Calculated properties

formula; system; method; remark; result
Cl substituting for Si at the Σ11 (113)[1-10] symmetric tilt grain boundary in fluorite CoSi2; one solute atom per 0.94 nm²; PBEsol; "not checked against measurements; the fracture surfaces are metastable"; change in Griffith work of interfacial separation per solute atom (Rice-Wang, negative if embrittling), solute at the energetically preferred site on either fracture surface -3.42 eV
Cu at the hcp Ru Σ13 (31-40)[0001] symmetric tilt boundary; one solute per 0.83 nm² of boundary area; PBEsol; only its sign in r2SCAN was checked against measurements; change in Griffith work of interfacial separation per solute atom (Rice-Wang, negative if embrittling), solute at the energetically preferred site on either fracture surface -0.88 eV
Ta at the Σ5 (310)[001] symmetric tilt grain boundary in bcc Mo; one solute atom per 0.78 nm²; r2SCAN; only its sign was checked against measurements; "effect of solute on work of separation, per solute atom, Rice-Wang (positive = cohesion-enhancing, negative = embrittling), without solute rearrangement to other surface sites 0.12 eV; solute-induced change in work of separation, without solute migration to a more stable surface site 0.02 J m⁻²"
S solute at the Σ5(310)[001] STGB in fcc Cu; one solute per 0.81 nm² of boundary area; RPBE; only its sign in r2SCAN was checked against measurements; change in Griffith work of interfacial separation per solute atom (Rice-Wang, negative if embrittling), solute at the energetically preferred site on either fracture surface -1.55 eV